How well do first-principles methods describe MnNiGe (P63/mmc)?

### Lattice constant c
| source | value | notes |
|---|---|---|
| DFT (PBEsol) | 5.162 Å | calculated |
| expt. | 5.391 Å | MnGeNi type, hexagonal |
| expt. | 5.392 Å | Ni2In type |

### Lattice constant a
| source | value | notes |
|---|---|---|
| DFT (PBEsol) | 4.01 Å | calculated |
| expt. | 4.066 Å | MnGeNi type, hexagonal |